119Sn Mössbauer spectroscopy of Sn$_5$In$_6$Ba$_3$ [No. 59] was studied in r2SCAN, where its average isomer shift relative to CaSnO$_3$ or SnO$_2$ equals 2.26 mm/s.
Within r2SCAN+U, RhCu$_3$Rb$_2$F$_{12}$ [No. 166] is found to have a calculated band-gap energy of 0.44 eV.
PdNb$_2$Ta [No. 99] was studied in r2SCAN, where its V$_{zz}$ at the Ta nucleus equals 8.52 ×10²¹ V/m², its η$_Q$(Ta) equals 0.00, its unsigned quadrupole coupling constant (QCC) of Ta equals 653 MHz, its highest zero-field quadrupole resonance frequency of the Ta nuclei equals 140 MHz, its V$_{zz}$ at the Pd nucleus equals -6.41 ×10²¹ V/m² and its η$_Q$(Pd) equals 0.00.
Within r2SCAN, Al$_9$MnMg [No. 194] is found to have an unsigned quadrupole coupling constant (QCC) of Mn of 22.6 MHz and a highest zero-field quadrupole resonance frequency of the Mn nuclei of 6.77 MHz.
Within r2SCAN, GaPdIrZr [No. 119] is found to have a σ$_{abs}$/V for a small spherical nanoparticle in water at λ = 400–700 nm of 10 μm²/μm³ and a σ$_{abs}$/V for a small spherical nanoparticle in water at λ = 700–1350 nm of 3.3 μm²/μm³.
Within r2SCAN, VTiSi$_2$As$_2$ [No. 99] is found to have a ΔH$_f$ of -0.55 eV per atom.
Within r2SCAN, La2Ni3IrSi4 [P-4m2] is found to have a rigidity modulus of 74.8 GPa, a modulus of elasticity of 190 GPa, a Poisson's ratio ν of 0.27, a crystallographic density D$_x$ of 7.67 g/cm³, a bulk modulus B of 136 GPa and a universal elastic anisotropy (A$_U$) of 0.60.
Within r2SCAN+U+rVV10, NH$_4$FePO$_4$·H$_2$O [No. 7] is found to have an occupation n_2p per N atom of 4.2, a band center ε_2p − E$_{VBM}$ of occupied N states of -8.85 eV, an occupation n_1s per H atom of 0.4, a band center ε_1s − E$_{VBM}$ of occupied H states of -9.07 eV, an occupation n_3d per Fe atom of 6.2 and a band center ε_3d − E$_{VBM}$ of occupied Fe states of -3.21 eV.
GaPtCaBa [No. 38] was studied in r2SCAN, where its unscreened intraband plasma energy equals 3.57 eV, its lowest principal unscreened plasma frequency equals 2.29 eV, its lowest plasmon energy equals 7.15 eV, its −ε′/ε″ (633 nm) equals 0.15, its percentage of solar radiation absorbed by an opaque slab equals 46 % and its VLT (10 nm film) equals 39 %.
Within r2SCAN, Sr3RhCu [P21/m] is found to have a σ$_{abs}$/V for a small spherical nanoparticle in water at λ = 400–700 nm of 26 μm²/μm³ and a σ$_{abs}$/V for a small spherical nanoparticle in water at λ = 700–1350 nm of 8.2 μm²/μm³.
Within r2SCAN, YbBa$_2$SbO$_6$ [No. 225] is found to have an occupation n_5p per Ba atom of 5.9, a band center ε_5p − E$_{VBM}$ of occupied Ba states of -11.00 eV, an occupation n_5d per Yb atom of 1.4, a band center ε_5d − E$_{VBM}$ of occupied Yb states of -3.08 eV, an occupation n_4f per Yb atom of 13 and a band center ε_4f − E$_{VBM}$ of occupied Yb states of -1.36 eV.
CrB-type WB was studied in r2SCAN, where its W 5d contribution to N(E$_F$) in states per eV per W atom equals 0.64 and its B 2p contribution to N(E$_F$) in states per eV per B atom equals 0.095.
Within r2SCAN, Nd$_3$Si$_2$O$_8$Cl [No. 62] is found to have a DOS effective mass m$_d$* of the conduction band of 1.4 m₀, an effective DOS N$_c$ (T = 300 K) of 4.1e+19 per cm³, an energy separation to the next conduction band of 0.00 eV, an effective hole mass of 3.1 m₀, a density of states effective mass of holes of 6.0 m₀ and an effective density of states in the valence band at 300 K of 3.7e+20 per cm³.
Within r2SCAN, CrW$_5$V$_4$ [No. 123] is found to have a mean atoms-in-molecules (AIM) basin volume for V of 10.1 Å3, a mean atoms-in-molecules (AIM) basin volume for W of 18.3 Å3 and a mean atoms-in-molecules (AIM) basin volume for Cr of 11.0 Å3.
Within r2SCAN+rVV10, Sb3AsTe3 [R-3m] is found to have a Fermi-level density of states g(E$_F$) in the presence of SOC of 0.03 per eV per atom.
Zr$_2$KF$_8$ [No. 12] was studied in r2SCAN, where its Zr–F nearest-neighbor distance equals 2.15 Å and its K–F nearest-neighbor distance equals 2.69 Å.
Ca3Rh2 [R-3] was studied in r2SCAN, where its shortest Rh–Rh distance equals 2.76 Å and its Ca–Rh nearest-neighbor distance equals 2.85 Å.
Within r2SCAN+rVV10, ScLiP$_2$S$_6$ [No. 163] is found to have a calculated band-gap energy of 2.34 eV.
Within r2SCAN, In$_2$KF$_8$ [No. 12] is found to have a calculated smallest direct band-gap energy E$_g$,dir of 1.59 eV.
La$_{12}$Si$_6$Bi [No. 204] was studied in r2SCAN, where its occupation n_5d per La atom equals 2.2, its centre of gravity of the occupied La 5d states with respect to the Fermi energy equals -1.48 eV, its occupation n_4f per La atom equals 0.1, its centre of gravity of the occupied La 4f states with respect to the Fermi energy equals -1.36 eV, its occupation n_3p per Si atom equals 2.8 and its centre of gravity of the occupied Si 3p states with respect to the Fermi energy equals -2.23 eV.
Within r2SCAN, Zr4Co3Zn [Pmm2] is found to have an average Bader charge of Zr of 1.33 e, an average Bader charge of Co of -1.40 e and an average Bader charge of Zn of -1.11 e.
Within r2SCAN, boron carbide (B$_{13}$C$_2$) is found to have an ε$_2$^inter(3 eV) of 0.12 and an ε$_2$^inter(5 eV) of 4.6.
GaFeLi$_2$O$_4$ [No. 10] was studied in r2SCAN+U, where its net magnetic moment μ equals 0.00 μB/atom.
In2SnTe4 [I-4] was studied in r2SCAN+rVV10 shifted to the HSE06 gap, where its long-wavelength limit of the optical refractive index n$_∞$ equals 3.63, its high-frequency dielectric constant equals 13.2, its refractive index at a wavelength of 589 nm equals 3.27, its Δn(λ → ∞) equals 0.636, its birefringence (λ = 589 nm) equals 0.265 and its lowest photon energy with direct absorption coefficient α$_{dir}$ ≥ 1 μm⁻¹ equals 1.30 eV.